crystal; system; method; remark; result
amorphous SiO2 with a surface OH density of 4.1 nm⁻²; "band of the symmetric C-H stretch of CH2 bonded to two C (mixed with the symmetric C-H stretch of CH3 bonded to O; one mode per cell) at the reacting site after the step O-H* + Si(nPr)(OMe)3 → O-Si(nPr)(OMe)2* + MeOH, in-plane cell area of 1.5 nm²"; rev-vdW-DF2; "one small patch, and a learned potential made the glass; the product may have lower forms"; d_avg of the bonds involved in the stretching mode 1.105 Å
ion-pair production in the gas phase (e + SeOBr2 → SeOBr⁺ + Br⁻ + e); -; PBE0-D3(BJ)//ωB97X-D3(BJ); not checked against measurements; thermochemical threshold Eth(0 K) 7.90 eV
gas-phase ion-pair formation e⁻ + phenol → Ph⁺ + OH⁻ + e⁻; -; r2SCAN-D4//ωB97X-D3(BJ); not checked against measurements; thermochemical threshold Eth(0 K) 11.16 eV
gas-phase dissociative electron attachment e⁻ + MoMeF5 → MoMeF4 + F⁻; -; B2GP-PLYP-D3(BJ)//ωB97X-D3(BJ); not checked against measurements; thermochemical threshold Eth(0 K) -0.14 eV